Computed values

HSE06 on r2SCAN geometries predicts that SnO2 (space group P42/mnm) with 3.12% of the Sn atoms replaced by Hf (8.6×10²⁰ cm⁻³) (periodic array of neutral dopants, at the undoped r2SCAN lattice, no spin-orbit coupling) (remark: this method missed its lab check) has a calculated change in the gap between the host-like VBM and CBM on doping of 0.115 eV.
HSE06 on r2SCAN geometries gives ZnO (hexagonal, P63mc) with 2.78% Cd occupancy on the Zn site (1.2×10²¹ cm⁻³) (periodic array of neutral dopants, at the undoped r2SCAN lattice, no spin-orbit coupling) (remark: this method missed its lab check) a calculated change in the gap between the host-like VBM and CBM on doping of -0.058 eV.
r2SCAN meta-GGA predicts that Ga-site-doped GaAs (F-43m) with 8.1×10²⁰ Be atoms per cm³ (3.7% of that sublattice) (periodic array of neutral dopants, at the undoped r2SCAN lattice, no spin-orbit coupling) (remark: the same calculation in HSE06 missed its lab check) has a calculated change in the gap between the host-like VBM and CBM on doping of 0.028 eV.
LAK on r2SCAN geometries predicts that 4H-SiC:P (P63mc, 0.781% of C sites, [P] = 3.8×10²⁰ cm⁻³) (periodic array of neutral dopants, site beside 4 Si (quasi-cubic), at the undoped r2SCAN lattice, site symmetry 3m, no spin-orbit coupling) (remark: the same calculation in HSE06 missed its lab check; another form is close in energy, and other methods may prefer it) has a calculated change in the gap between the host-like VBM and CBM on doping of -0.050 eV.
LAK on r2SCAN geometries gives indium-doped β-Ga2O3 (C2/m) at a doping level of 6.3×10²⁰ cm⁻³ (1.67% of the gallium sites) (periodic array of neutral dopants, site beside 6 O, at the undoped r2SCAN lattice, no spin-orbit coupling) (remark: the same calculation in HSE06 missed its lab check) a calculated change in the gap between the host-like VBM and CBM on doping of 0.014 eV.
HSE06 on r2SCAN geometries predicts that In2O3 (Ia-3) with Ta on 3.12% of the In sites (9.5×10²⁰ cm⁻³) (periodic array of neutral dopants, site beside 6 O, at the undoped r2SCAN lattice, site symmetry 2, no spin-orbit coupling) (remark: this method missed its lab check; another form is close in energy, and other methods may prefer it) has a calculated change in the gap between the host-like VBM and CBM on doping of -0.113 eV.
LAK on r2SCAN geometries gives GaN (hexagonal, P63mc) with 2.78% Mg occupancy on the Ga site (1.2×10²¹ cm⁻³) (periodic array of neutral dopants, at the undoped r2SCAN lattice, no spin-orbit coupling) (remark: the same calculation in HSE06 missed its lab check) a calculated change in the gap between the host-like VBM and CBM on doping of 0.032 eV.
TASK on r2SCAN geometries gives β-Ga2O3 (space group C2/m) doped with 3.2×10²¹ cm⁻³ In (8.33% substitution on the Ga sublattice) (periodic array of neutral dopants, site beside 6 O, at the undoped r2SCAN lattice, no spin-orbit coupling) (remark: the same calculation in HSE06 missed its lab check) a calculated change in the gap between the host-like VBM and CBM on doping of 0.045 eV.
LAK on r2SCAN geometries predicts that germanium-doped In2O3 (Ia-3) containing 9.5×10²⁰ cm⁻³ of substitutional Ge_In (3.12% of that sublattice) (periodic array of neutral dopants, site beside 6 O, at the undoped r2SCAN lattice, site symmetry -3, no spin-orbit coupling) (remark: the same calculation in HSE06 missed its lab check; another form is close in energy, and other methods may prefer it) has a calculated change in the gap between the host-like VBM and CBM on doping of -0.096 eV.
LAK on r2SCAN geometries gives Si3Ge (P-4m2) with Ga on 4.17% of the Si sites (1.5×10²¹ cm⁻³) (ordered alloy, periodic array of neutral dopants, site beside 2 Si and 2 Ge, at the undoped r2SCAN lattice, site symmetry mm2, no spin-orbit coupling) (remark: the same calculation in HSE06 missed its lab check; another form is close in energy, and other methods may prefer it) a calculated change in the gap between the host-like VBM and CBM on doping of -0.108 eV.
HSE06 on r2SCAN geometries predicts that ZnO (P63mc) with Al on 6.25% of the Zn sites (2.6×10²¹ cm⁻³) (periodic array of neutral dopants, at the undoped r2SCAN lattice, no spin-orbit coupling) (remark: this method missed its lab check) has a calculated change in the gap between the host-like VBM and CBM on doping of -0.300 eV.
TASK on r2SCAN geometries predicts that In-site-doped InAs (F-43m) with 2.8×10²⁰ Be atoms per cm³ (1.56% of that sublattice) (periodic array of neutral dopants, at the undoped r2SCAN+rVV10 lattice, no spin-orbit coupling) (remark: the same calculation in HSE06 missed its lab check) has a calculated change in the gap between the host-like VBM and CBM on doping of 0.016 eV.
r2SCAN meta-GGA gives ZnO (space group P63mc) with 1.39% Mg occupancy of the Zn sites (5.9×10²⁰ Mg atoms per cm³) (periodic array of neutral dopants, at the undoped r2SCAN lattice, no spin-orbit coupling) (remark: the same calculation in HSE06 missed its lab check) a calculated change in the gap between the host-like VBM and CBM on doping of 0.034 eV.
TASK on r2SCAN geometries predicts that GaN (space group P63mc) with 2.08% Mg occupancy of the Ga sites (9.2×10²⁰ Mg atoms per cm³) (periodic array of neutral dopants, at the undoped r2SCAN lattice, no spin-orbit coupling) (remark: the same calculation in HSE06 missed its lab check) has a calculated change in the gap between the host-like VBM and CBM on doping of 0.037 eV.
LAK on r2SCAN geometries gives gallium-doped In2O3 (Ia-3) containing 4.8×10²⁰ cm⁻³ of substitutional Ga_In (1.56% of that sublattice) (periodic array of neutral dopants, site beside 6 O, at the undoped r2SCAN lattice, site symmetry -3, no spin-orbit coupling) (remark: the same calculation in HSE06 missed its lab check; another form is close in energy, and other methods may prefer it) a calculated change in the gap between the host-like VBM and CBM on doping of -0.016 eV.
HSE06 on r2SCAN geometries gives F-43m GaAs with [Bi_As] = 1.4×10²¹ cm⁻³ (6.25% of As sites) (periodic array of neutral dopants, at the undoped r2SCAN lattice, no spin-orbit coupling) (remark: this method missed its lab check) a calculated change in the gap between the host-like VBM and CBM on doping of -0.109 eV.
LAK on r2SCAN geometries gives As-site-doped GaAs (F-43m) with 3.4×10²⁰ Si atoms per cm³ (1.56% of that sublattice) (periodic array of neutral dopants, at the undoped r2SCAN lattice, no spin-orbit coupling) (remark: the same calculation in HSE06 missed its lab check) a calculated change in the gap between the host-like VBM and CBM on doping of -0.028 eV.
r2SCAN meta-GGA predicts that SnO2 (P42/mnm) doped on the Sn site at an atomic ratio Si/(Si+Sn) of 4.17% (1.1×10²¹ cm⁻³) (periodic array of neutral dopants, at the undoped r2SCAN lattice, no spin-orbit coupling) (remark: the same calculation in HSE06 missed its lab check) has a calculated change in the gap between the host-like VBM and CBM on doping of -0.197 eV.
LAK on r2SCAN geometries gives 4H-SiC:Ge (P63mc, 1.56% of Si sites, [Ge] = 7.6×10²⁰ cm⁻³) (periodic array of neutral dopants, site beside 4 C (hexagonal), at the undoped r2SCAN lattice, site symmetry 3m, no spin-orbit coupling) (remark: the same calculation in HSE06 missed its lab check; another form is close in energy, and other methods may prefer it) a calculated change in the gap between the host-like VBM and CBM on doping of 0.006 eV.
LAK on r2SCAN geometries gives W-doped InGaZnO4 (R3m, 11.1% of Zn sites substituted, 1.4×10²¹ cm⁻³) (crystal with Ga and Zn in separate layers, periodic array of neutral dopants, at the undoped r2SCAN lattice, site symmetry m, no spin-orbit coupling) (remark: the same calculation in HSE06 missed its lab check) a calculated change in the gap between the host-like VBM and CBM on doping of 0.152 eV.
LAK on r2SCAN+rVV10 geometries gives 2H-MoSe2 (P63/mmc) with Nb on 2% of the Mo sites (3.2×10²⁰ cm⁻³) (bulk layered crystal, periodic array of neutral dopants, at the undoped r2SCAN+rVV10 lattice, no spin-orbit coupling) (remark: the same calculation in HSE06 missed its lab check) a calculated change in the gap between the host-like VBM and CBM on doping of -0.023 eV.
LAK on r2SCAN geometries predicts that silicon-doped In2O3 (Ia-3) containing 9.5×10²⁰ cm⁻³ of substitutional Si_In (3.12% of that sublattice) (periodic array of neutral dopants, site beside 6 O, at the undoped r2SCAN lattice, site symmetry -3, no spin-orbit coupling) (remark: the same calculation in HSE06 missed its lab check; another form is close in energy, and other methods may prefer it) has a calculated change in the gap between the host-like VBM and CBM on doping of -0.086 eV.
r2SCAN meta-GGA predicts that 3C-SiC (F-43m) containing 1.8×10²¹ cm⁻³ of substitutional Al_Si (3.7% of the Si sublattice) (periodic array of neutral dopants, at the undoped r2SCAN lattice, no spin-orbit coupling) (remark: the same calculation in HSE06 missed its lab check) has a calculated change in the gap between the host-like VBM and CBM on doping of -0.046 eV.
TASK on r2SCAN geometries predicts that B-substituted 4H-SiC (P63mc, 6.25% of Si atoms replaced, dopant density 3.0×10²¹ cm⁻³) (periodic array of neutral dopants, site beside 4 C (hexagonal), at the undoped r2SCAN lattice, site symmetry 3m, no spin-orbit coupling) (remark: the same calculation in HSE06 missed its lab check; another form is close in energy, and other methods may prefer it) has a calculated change in the gap between the host-like VBM and CBM on doping of -0.097 eV.
TASK on r2SCAN geometries gives Ge (Fd-3m) with Ga on 1.85% of the Ge sites (8.1×10²⁰ cm⁻³) (periodic array of neutral dopants, at the undoped r2SCAN lattice, no spin-orbit coupling, conduction band edge taken at L) (remark: the same calculation in HSE06 missed its lab check; the band edge that is followed isn't the host's outermost in this method) a calculated change in the gap between the host-like VBM and CBM on doping of -0.043 eV.
LAK on r2SCAN geometries gives Si-site-doped SiGe (F-43m) with 3.7×10²⁰ C atoms per cm³ (1.56% of that sublattice) (ordered alloy, periodic array of neutral dopants, at the undoped r2SCAN lattice, no spin-orbit coupling) (remark: the same calculation in HSE06 missed its lab check; other states lie between the host-like edges) a calculated change in the gap between the host-like VBM and CBM on doping of -0.006 eV.
TASK on r2SCAN geometries predicts that β-Ga2O3 (space group C2/m) doped with 1.6×10²¹ cm⁻³ Zr (4.17% substitution on the Ga sublattice) (periodic array of neutral dopants, site beside 6 O, at the undoped r2SCAN lattice, site symmetry m, no spin-orbit coupling) (remark: the same calculation in HSE06 missed its lab check) has a calculated change in the gap between the host-like VBM and CBM on doping of 0.094 eV.
TASK on r2SCAN geometries predicts that Ga-site-doped GaAs (F-43m) with 8.1×10²⁰ Cd atoms per cm³ (3.7% of that sublattice) (periodic array of neutral dopants, at the undoped r2SCAN lattice, no spin-orbit coupling) (remark: the same calculation in HSE06 missed its lab check) has a calculated change in the gap between the host-like VBM and CBM on doping of -0.112 eV.
HSE06 on r2SCAN geometries predicts that β-Ga2O3 (space group C2/m) doped with 3.2×10²¹ cm⁻³ Br (5.56% substitution on the O sublattice) (periodic array of neutral dopants, site beside 3 Ga (1 of them tetrahedral), at the undoped r2SCAN lattice, no spin-orbit coupling) (remark: this method missed its lab check; forms that distort the whole host were lower) has a calculated change in the gap between the host-like VBM and CBM on doping of -0.668 eV.